First-principles data

Zn4S2SeTe [C2/m] by r²SCAN -> DOS within ~0.2 eV of E$_F$ 0.115 states/eV per atom
tin silicide SnSi$_2$ [Imma, orthorhombic], -0.75% biaxial strain in the (001) plane by r²SCAN -> DOS within ~0.2 eV of E$_F$ 0.094 states/eV per atom, total energy per atom referenced to zero strain 1.124 meV per atom, average in-plane stress (tensile positive) -0.937 GPa
Ba2Al7Ge [P-4m2] by GGA-PBEsol -> DOS within ~0.2 eV of E$_F$ 0.234 states/eV per atom
Ta-Au-Zn compound TaAu$_3$Zn$_2$ [P4/mmm, tetragonal] by r²SCAN -> DOS within ~0.2 eV of E$_F$ 0.331 states/eV per atom, unscreened plasma energy averaged over polarisation directions 6.797 eV, unscreened plasma energy in the basal plane 7.482 eV, ω$_p$ ∥ c 5.159 eV, product of resistivity and electron mean free path, averaged over directions 10.17 10⁻¹⁶ Ω m², ρλ perpendicular to the c-axis 8.406 10⁻¹⁶ Ω m²